Calculated properties

Within r²SCAN, a (001) surface slab of Ca2CdO3 (approx. thickness: 10 Å, orientation: {110} (parent cubic basis)) is found to have an IP of 3.50 eV.
Within LDA, an isolated sheet of monoclinic MgAu2F8 (space group C2/m, #12) (2L) is found to have an IP of 8.22 eV.
the orthorhombic HC2N3 (110) surface (space group Cmc2_1, #36) (11.6 Å thick layer) was studied in r²SCAN, where its IP equals 6.82 eV.
The (11-20) surface of IrF3 (space group R-3c) (12.4 Å film) was studied in HSE06, where its IP equals 7.79 eV.
The (010) surface of Cs2SrZn2Se4 (space group C2/m) (8.5 Å film) was studied in WC, where its IP equals 3.79 eV.
Within r²SCAN, the rhombohedral Li2CaAg2As2 (11-20) surface (space group R-3m, #166) (11.0 Å thick layer) is found to have an IP of 4.32 eV.
the orthorhombic ordered Mg0.4Cd0.6S0.6Se0.4 (100) surface (space group Imm2, #44) (4.2 Å thick layer) was studied in SG4, where its IP equals 5.70 eV.
Within vdW-DF-cx, the rhombohedral LaBiO3 (10-11) surface (space group R-3, #148) (10.2 Å thick layer) is found to have an IP of 5.29 eV.
Within PBEsol, a (11-20) surface slab of ScCuO2 (slab thickness of about 10 Å) is found to have an IP of 4.31 eV.
Within PBEsol, the monoclinic Sr2ZrSnO6 (010) surface (space group P2_1/c, #14) (8.7 Å thick layer) is found to have an IP of 5.96 eV.
Within rMS-RPBEl, the orthorhombic ordered InAs0.4Sb0.6 (100) surface (space group Imm2, #44) (9.0 Å thick layer) is found to have an IP of 4.62 eV.
the monoclinic ordered Mg0.2Cd0.2Zn0.6Te (010) surface (space group Cm, #8) (8.8 Å thick layer) was studied in HISS+SOC, where its IP equals 5.95 eV.
Within r²SCAN, the (100) surface of AgCu2PSe4 (space group I-42m) (11.4 Å film) is found to have an IP of 5.46 eV.
Measurements on MgO (Fm-3m) find an ionisation energy of 9.1 eV (UPS). Within HISS, the (11-20) face of hexagonal MgO (magnesium oxide) (space group P6_3mc, #186) (6.5 Å thick layer) is found to have an IP of 7.23 eV.
the orthorhombic ordered Ge0.25Si0.75 (001) surface (space group Pmmn, #59) (slab thickness 21.9 Å, H-passivated) was studied in PBEsol, where its IP equals 4.63 eV.
Within r²SCAN+D3(BJ), Br substituting for I (next to 1 Bi, 4 I, 4 O and 4 Y) in a sheet of YBiO2I2 (1 in 8) (remark: doubtful) is found to have an IP of 6.47 eV.
the orthorhombic Zr2TiGeO8 (100) surface (space group Cmmm, #65) (9.9 Å thick layer) was studied in HSE06, where its IP equals 8.62 eV.
A sheet of Hf3Zr2S9Te (space group Cm) (2 layers) was studied in rev-vdW-DF2 (remark: doubtful), where its IP equals 5.52 eV.
The (010) surface of NbCrTe5 (space group P21/m) (5.7 Å film) was studied in r²SCAN, where its IP equals 4.70 eV.
Within HSEsol, an isolated sheet of orthorhombic ScOBr (scandium oxybromide) (space group Pmmn, #59) (layer count 1) is found to have an IP of 8.09 eV.
the rhombohedral ordered ScP0.5As0.5 (11-20) surface (space group R-3m, #166) (7.5 Å thick layer) was studied in HISS, where its IP equals 4.43 eV.
the tetragonal NaLi2AgI4 (100) surface (space group I-42m, #121) (13.2 Å thick layer) was studied in LDA, where its IP equals 5.85 eV.
The (110) surface of Cd2SnO4 (space group Pbam) (9.7 Å film) was studied in r²SCAN, where its IP equals 5.16 eV.
Within PBEsol+D3(BJ), a sheet of InSiTeS2 is found to have an IP of 5.85 eV.